Calculated properties

NaLiTe (P4/nmm) by mBEEF -> ΔHf -1.14 eV atom⁻¹
TaMoPt2 (Pmmm, No. 47) by MS2 (remark: doubtful: it includes the strain energy of another functional's geometry) -> ΔHf -0.50 eV atom⁻¹
BaCaAg2AsP (C2/m, No. 12) by GAM (remark: doubtful: it includes the strain energy of another functional's geometry) -> ΔHf -0.37 eV atom⁻¹
CuRh2Pt (I-4m2) by TM -> ΔHf -0.04 eV atom⁻¹
Zn4Ag4Ge (I4/mmm, No. 139) by optB88-vdW (remark: doubtful: it includes the strain energy of another functional's geometry) -> ΔHf 0.04 eV atom⁻¹
PdPtIn2 (Fm-3m, No. 225) by r²SCAN -> ΔHf -0.55 eV atom⁻¹
Cd4SnGeO8 (C2/m) by r²SCAN+D3(BJ) -> ΔHf -1.51 eV atom⁻¹
La2CrMoO8 (C2) by HSE (remark: doubtful) -> ΔHf -2.72 eV atom⁻¹